{"compound": "monoclinic InGa2Al3Sb6", "space_group": "Pm", "method": "PBEsol", "lattice constant a [Å]": 6.173, "lattice parameter b [Å]": 4.401, "c [Å]": 13.20, "density [g/cm^3]": 4.936, "mean distance to the closest neighbouring atom [Å]": 2.669, "∠(a, c) of the conventional cell [°]": 90.01}
{"compound": "monoclinic HfMoV2O8", "space_group": "P2", "method": "HSE03", "magnetic moment [μB per atom]": 0.33}
{"compound": "monoclinic MgPbCl2Br2", "space_group": "Cm", "system": "at the lattice parameters of MgCdCl2Br2", "method": "LDA", "calculated smallest valence-to-conduction band gap at the same k-point [eV]": 3.330}
{"compound": "HfWCN", "space_group": "R3m", "method": "PET-OMat-S (machine-learned potential)", "second-order elastic constant C44 [GPa]": 180.0, "ν (Hill average)": 0.278, "v_L (polycrystal) [km/s]": 5.878, "isotropic aggregate V_S [km/s]": 3.260, "Debye temperature from elastic wave velocities [K]": 483.1}
{"compound": "antifluorite Mg2Sn", "space_group": "Fm-3m", "method": "PBE+D3", "bulk modulus B_0 [GPa]": 43, "measured": "bulk modulus 41.3 GPa (Voigt average from measured stiffnesses)"}
{"compound": "YScAl2O6", "space_group": "P-3m1", "method": "HSEsol", "calculated smallest valence-to-conduction band gap at the same k-point [eV]": 5.888}
{"compound": "cubic ZrN", "method": "PBE", "remark": "without LO-TO splitting", "ω_max(Γ) [1/cm]": 478}
{"compound": "orthorhombic Na4AuNiO5", "space_group": "Cmcm", "method": "PBE+U", "volume per atom [Å3/atom]": 13.5}
{"compound": "tetragonal Ge2Sn2Se3S", "space_group": "I4/mmm", "system": "pressure: 1 GPa", "method": "LDA", "volume per atom [Å3/atom]": 22.5}
{"compound": "HfSe2", "space_group": "P63/mmc", "method": "SCAN", "remark": "doubtful", "DOS near E_F (about ±0.2 eV) [states/eV per atom]": 0.082}
{"compound": "orthorhombic Ga3AlAs3Sb", "space_group": "Pmm2", "method": "LDA", "remark": "without LO-TO splitting", "ω_max(Γ) [1/cm]": 367}
{"compound": "monoclinic ZrHfCN", "space_group": "Cm", "system": "+2% biaxial strain parallel to (010)", "method": "CHGNet 0.3.0 (machine-learned potential)", "volume per atom [Å3/atom]": 12.6}
{"compound": "rhombohedral Ba2OTe", "space_group": "R-3m", "method": "PBEsol", "average electron effective mass [m₀]": 0.41}
{"compound": "rhombohedral Rb3Co2NiF9", "space_group": "R-3m", "method": "PBE+U", "calculated band gap on the k-point mesh, which may exceed the true gap (0 if below 0.1 eV) [eV]": 3.09}
{"compound": "monoclinic ZrNb3Si4", "space_group": "Pm", "system": "pressure: 2 GPa", "method": "PBE", "DOS near E_F (about ±0.2 eV) [states/eV per atom]": 0.535}
{"compound": "Ag2ZnSnS4", "space_group": "Pmn21", "method": "r2SCAN", "density [g/cm^3]": 4.772, "mean distance to the closest neighbouring atom [Å]": 2.395, "lattice constant a [Å]": 7.719, "lattice parameter b [Å]": 7.168, "c [Å]": 6.642, "minimum distance from Sn to any other atom [Å]": 2.403, "measured": "Ag2ZnSnS4 (pirquitasite, I-4): density 4.822 g/cm³ (X-ray density, natural mineral)"}